Computed values

Calculations on orthorhombic BaCuF4 in #36 with r2SCAN+rVV10 yield a crystal density of 5.45 g/cm3, an energy above the convex hull of competing phases of 0 meV atom⁻¹ and a cohesive energy of 4.73 eV/atom.
Calculations on HfP in Fm-3m with DFT (PBEsol) yield a crystal density of 10.00 g/cm3 and a N(EF) of 0.41 per eV per atom. Experimentally, HfP (hexagonal, P63/mmc) has a density of 9.78 g/cm³ (theoretical density).
With r2SCAN meta-GGA, we obtain for CuAuS in Cmme a crystal density of 7.77 g/cm3, an energy above the convex hull of competing phases of 59 meV atom⁻¹ and a cohesive energy of 3.56 eV/atom.
With r2SCAN+rVV10, we obtain for α-Zn2SiO4 a crystal density of 4.29 g/cm3, an energy above the convex hull of competing phases of -24 meV atom⁻¹ and a cohesive energy of 5.09 eV/atom. Experiment gives Zn2SiO4 (R-3) a density of 4 g/cm³ (willemite, specific gravity of mineral).
With r2SCAN+D4, we obtain for monoclinic Lu2(CN2)Cl4 in #12 a crystal density of 3.78 g/cm3.
With r2SCAN meta-GGA, we obtain for FeSi-type AuBe a crystal density of 13.29 g/cm3, a cohesive energy of 3.74 eV/atom and a N(EF) of 0.268 per eV per atom.
With r2SCAN+rVV10, we obtain for triclinic Bi4GaB11S24 in #1 a crystal density of 3.36 g/cm3 and a cohesive energy of 4.36 eV/atom.
With r2SCAN meta-GGA, we obtain for LaPdSn in P63mc a crystal density of 7.81 g/cm3, an energy above the convex hull of competing phases of 67 meV atom⁻¹, a cohesive energy of 4.68 eV/atom and a N(EF) of 1.02 per eV per atom.